F-43m AlSb containing 5.4×10²⁰ cm⁻³ of Si_Sb defects (3.12% of Sb sites), neutral dopants periodically arranged on sites of -43m symmetry, undoped lattice constants from r2SCAN+rVV10 | r²SCAN (remark: not checked against measurements) | average distance from Si to its nearest neighbors 2.455 Å | off-centre displacement of silicon 0.00 Å | avg. NN bond length of the replaced host atom (undoped) 2.667 Å
Zn2SnO4 (P4122) with a 3.12% Si fraction on the Zn sublattice (7.7×10²⁰ cm⁻³), supercell with periodic neutral dopants, first shell 4 O, lattice vectors of the undoped host (r2SCAN), local symmetry 2 | r²SCAN (remark: not checked against measurements; another form is close in energy, and other methods may prefer it) | average distance from Si to its nearest neighbors 1.669 Å | minimum nearest-neighbor bond length d_min of Si 1.660 Å | largest distance from Si to a nearest neighbor 1.679 Å | off-centre displacement of silicon 0.02 Å | avg. NN bond length of the replaced host atom (undoped) 1.994 Å | average linear lattice expansion if the cell were free to relax 0.138 %
γ-InSe in space group R3m with Si on 2% of its In sites, N(Si) = 3.4×10²⁰ cm⁻³, bulk layered crystal, periodic array of neutral dopants, site beside 3 Se and 1 In (in its layer's lower half, along z), at the undoped r2SCAN+rVV10 lattice, site symmetry 3m | r2SCAN+rVV10 (remark: not checked against measurements; another form is close in energy, and other methods may prefer it) | average distance from Si to its nearest neighbors 2.419 Å | minimum nearest-neighbor bond length d_min of Si 2.340 Å | largest distance from Si to a nearest neighbor 2.657 Å | off-centre displacement of silicon 0.03 Å | avg. NN bond length of the replaced host atom (undoped) 2.680 Å